crystal	space group	system	functional	remark	result
Ga-Zn-O in the amorphous phase (Ga:Zn at. ratio 1:1)	-	O atom (neighbours Ga at 1.90 Å (which has 4 O), Zn at 1.99 Å (4 O), Zn at 2.15 Å (5 O), Zn at 2.21 Å (4 O); 2.55 Å from the defect) at an O vacancy (charge 0; the missing O was bonded to 2 Ga and 1 Zn; nearest metals Zn at 1.5 Å, Ga at 1.6 Å, Ga at 2.5 Å, Zn at 3.0 Å and Ga at 3.3 Å), broadening width 1 eV, energies corrected to reproduce the experimental peak in ZnO	r2SCAN with half a core hole	such values missed their lab check; a learned potential made the glass	onset of the O K-edge absorption (where the cross-section reaches 0.25 Mb) 531.84 eV; centroid of the O K-edge absorption (over 528 to 548 eV) 538.54 eV; peak energy of the O K-edge absorption (1st of 3 peaks) 533.4 eV; peak energy of the O K-edge absorption (2nd of 3 peaks) 535.0 eV; peak energy of the O K-edge absorption (3rd of 3 peaks) 544.0 eV
c-indium oxide	-	Ru_In, In site type: 6 × O at mean 2.18 Å, spin polarization 2 μB at q = +1 and 1 μB at q = 0	r²SCAN	one charge would lose its carrier to a band	mass-weighted displacement ΔQ between the charge states (+1/0) 1.25 amu^½ Å; largest displacement of an atom between the charge states (+1/0) 0.10 Å
α-cristobalite SiO₂(101) surface with 4.9 single silanol groups/nm²	-	reaction O-Al(OH)(OiPr)* + H2O → O-Al(OH)2* + iPrOH (co-reactant's ligand exchange; following O-H* + AlMe2(OiPr) → O-AlMe(OiPr)* + CH4 and then O-AlMe(OiPr)* + H2O → O-Al(OH)(OiPr)* + CH4; the grafted Al is bonded to one O and one OH of the surface), 1.63 nm² surface cell	rev-vdW-DF2//r2SCAN+rVV10	r2SCAN+rVV10 missed its lab check on barriers	activation barrier (from the adsorbed state) 0.32 eV; transition-state energy (relative to the separated reactants) -0.66 eV; reverse barrier (from the adsorbed products) 0.09 eV; overall barrier (largest rise from any state to a later one, desorption included) 1.14 eV
clean Cu₂O(111) slab	-	O atom (bonded to H and C, and to Cu of the surface; donating an H bond to O) of intact adsorbed iPrOH, surface coverage 0.81 nm⁻²	PBEsol ΔSCF on r2SCAN+rVV10 geometries	not checked against measurements; another termination may be more stable; the surface is metastable, as it has a lower form; includes a rearrangement of the slab	core-level O 1s binding-energy shift (relative to O bonded to H and C in gaseous iPrOH) 0.04 eV
trimolybdenum silicide	No. 223	lanthanum diffusion via vacancies, substitutional on the Mo site, paired with V_Mo	r²SCAN	-	Bader charge of La (at the transition state) 0.77 e; magnetic moment of La (at the transition state) 0 μB; relaxation volume (at the transition state) 11.7 Å³; shortest La-Mo distance (at the transition state) 2.42 Å; shortest La-Si distance (at the transition state) 2.83 Å
a-InGaZnO₄ surface at a coverage of 6.9 OH/nm²	-	gain peak (mostly the O-H stretch of OH bonded to Ga) in the infrared difference spectrum (after less before, reacting groups only, field normal to the surface, 20 cm-1 line width) of the step O-GaMe2* + H2O → O-GaMe(OH)* + CH4 (earlier: GaMe3 binds at O-H and loses Me as CH4), 1.2 nm² supercell	r2SCAN+rVV10	such values missed their lab check in r2SCAN+rVV10; one small patch, and a learned potential made the glass; the product may have lower forms	harmonic wavenumber 3720 cm-1
4H-silicon carbide	-	Cᵢ-Oᵢ, 4H polytype, charge -1, Cs symmetry, local vibrational mode: the 3rd highest of 5 found about its light atoms, shared by the defect's C and O	r²SCAN	may lie within the host's longitudinal optical band	harmonic wavenumber 1012 cm-1; harmonic wavenumber (¹³C in place of ¹²C at the defect's C) 999 cm-1; harmonic wavenumber (¹⁸O in place of ¹⁶O at the defect's O) 992 cm-1
ScF3(100) at its fivefold site	-	ligand transfer F* + SiCl(CH3)3 → Cl* + SiF(CH3)3, which hands Cl to a top Sc atom (originally bonded to 5 F), 1.62 nm² cell	r2SCAN+rVV10	-	Bader charge of the reacting Sc atom at the transition state 2.25 e; Bader charge of the reacting F atom at the transition state -0.80 e; Bader charge of the reacting Si atom at the transition state 2.89 e; Bader charge of the reacting Cl atom at the transition state -0.70 e
hydroxylated monoclinic ZrO₂(-111), with 4.5 bridging OH per nm²	-	reaction O-Zr(NEt2)3* + H2O → O-Zr(NEt2)2(OH)* + HNEt2 (co-reactant's ligand exchange; following O-H* + Zr(NEt2)4 → O-Zr(NEt2)3* + HNEt2; the grafted Zr is bonded to two O of the surface), 1.33 nm² surface cell	rev-vdW-DF2//r2SCAN+rVV10	r2SCAN+rVV10 missed its lab check on barriers; other bonds change too; the barrier may be largely the molecule's release from another site	reverse barrier (from the adsorbed products) 0.93 eV
one CO₂ molecule on free-standing monolayer hexagonal BN with a 13-atom nanopore (the three rings meeting at one B) whose 9 rim atoms each bear a single H	-	-	HSE06-D3(BJ) on r2SCAN+rVV10 geometries	r2SCAN+rVV10 missed its lab check on the few such cases measured	adsorption energy (in its physisorption well, negative if bound) -0.213 eV
LaCl3(10-10)	-	reaction La* + 3 Cl* + 2 CH3SH(g) → La vacancy + LaCl(SCH3)2(g) + 2 HCl(g) at a top La atom (originally bonded to 8 Cl), 1.96 nm² cell	HSE06-D3(BJ)//r2SCAN+rVV10	r2SCAN+rVV10 missed its lab check on which materials etch	overall reaction energy per atom removed 6.76 eV
unmodified TiN (100) surface	-	ordered monolayer of the alkyne C8H6 (R-C≡CH → RCC* + ½ H2, R = phenyl), 3.2 × 10¹⁴ molecules/cm², 2 per cell	rev-vdW-DF2	this kind of calculation missed its lab check	monolayer thickness (from the uncoated surface's top atom to the molecules', not counting H) 5.5 Å
gaseous GaMe3(C2H4)	-	name: (ethylene)trimethylgallium	binary-encounter-Bethe (BEB) theory on G0W0 levels//ωB97X-D3(BJ)	this method missed its lab check	peak total electron-impact ionization cross section 19.0 Å²
acidic hydrolysis of Si(OH)₃-F with H₃O⁺ in aqueous solution (Si–F bond scission)	-	4 added explicit waters, c(etchant) = 1 mol/L, associative path instead of the lowest path located	ωB97M-V/SMD//B3LYP-D4	this method missed its lab check; probably too high, as the hydronium must stay beside the bond	Gibbs energy barrier at 25 °C (largest rise from the reactants or any minimum reached first) 91.2 kJ/mol
earliest intermediate in the solution-phase (aqueous) Si-Si bond cleavage of SiH₂(OH)-SiH₃ (silicon cluster model) by NH₂O⁻	-	3 further explicit waters, etchant at 1 mol/L, associative path; at this point: adduct	B3LYP-D4/C-PCM	-	Si-Si distance (bond to the leaving group) 2.366 Å
amorphous 1:3:2 indium-gallium-zinc oxide	-	O atom (bonded to 1 In and 2 Ga; 3.74 Å from the defect) (the lower in shift of 2 such) at interstitial H (charge +1; as a hydroxyl; nearest metals Ga at 2.4 Å, In at 2.5 Å, In at 2.5 Å, Zn at 2.7 Å and Ga at 2.9 Å)	r²SCAN	not checked against measurements; a learned potential made the glass; without the cell's charged background, about 0.2 eV higher per unit of positive charge; with the core hole its sign may differ	initial-state O 1s binding-energy shift (relative to its element's mean in the defect-free film) 0.04 eV; initial-state O 1s binding-energy shift (relative to the same atom without the defect) -0.05 eV